InBSF4 (space group F-43m, #216) | r2SCAN | volume per atom 12.5 Å³ per atom
LiPdO6Cl (space group P312, #149) | PBE | elastic constant C33 74.07 GPa | elastic constant C44 4.68 GPa | Poisson's ratio (Voigt–Reuss–Hill average) 0.332
Cu2CoSnS4 (CCoTS) (space group Fmm2, #42), uniaxial strain ε = +2% along [001] | PBEsol | maximum site-projected spin moment 1.831 μB | strain energy 1.055 meV atom⁻¹ | uniaxial stress (tension positive) 1.029 GPa
PbSrZr2O6 (space group Cmmm, #65) | PBEsol | θD from elastic constants 494.4 K